Calculated properties

α-cristobalite SiO2(101) with 4.9 single silanols per nm², surface O atom (bonded to Si, and to Hf of the adsorbate; 0.3 Å below the adsorbate-free surface's top heavy atom) beside the adsorbed product of the step O-Hf(NEtMe)3* + iPrOH → O-Hf(NEtMe)2(OiPr)* + HNEtMe (earlier: Hf(NEtMe)4 binds at O-H and loses NEtMe as HNEtMe), coverage 0.61 per nm² / PBEsol ΔSCF on r2SCAN+rVV10 geometries (remark: its lab check passed, but had no case like this; the product may have lower forms) / O 1s XPS binding energy referred to the vacuum level of the surface before adsorption and calibrated to a single measured peak: 536.40 eV / O 1s BE shift from the substrate signal: -1.55 eV
amorphous InGaZnO4 with a low mass density of 5.53 g cm⁻³, O atom (of a hydroxyl; neighbours Zn at 1.96 Å (which has 5 O), In at 2.14 Å (5 O); H at 0.987 Å; 0.99 Å from the defect) at interstitial H (charge -1; as a hydroxyl; nearest metals Zn at 2.3 Å, In at 2.6 Å, Zn at 2.9 Å, In at 2.9 Å and Ga at 2.9 Å) / HSE06 ΔSCF on r2SCAN geometries (remark: a learned potential made the glass; metals trap two of the electrons, and in HSE06 such forms are almost never as stable as charge +1; without the cell's charged background, about 0.2 eV higher per unit of positive charge) / ΔBE(O 1s) relative to the O mean in the defect-free film: 0.67 eV